Calculated properties

rev-vdW-DF2 run on SiH3N(C(CH3)(NCH3))(CH3) adsorbed on Ru/Si-terminated CsCl-type RuSi(110) (remark: some starts fell apart, so it may be short-lived) finished: intramolecular N–Si bond length of the adsorbed species = 1.85 Å, r_max(Si–H), adsorbate-internal bonds = 1.85 Å